First-principles data

compound	system	method	remark	summed infrared intensity of their stretches (after the step, field normal to the surface) [km/mol]
α-cristobalite SiO2(101) with 4.9 single silanols per nm²	those unreacted O-H bonds that were held in place (2 per cell) around the step Ga-O-H* + HfCl4 → Ga-O-HfCl3* + HCl (earlier: GaMe3 binds at O-H and loses Me as CH4, then H2O replaces the grafted group's Me with OH, releasing CH4 (twice)), 1.6 nm² cell	finite-field PBEsol	not checked against measurements; another conformer than in r2SCAN+rVV10; the product may have lower forms; each bond is taken as a local mode	263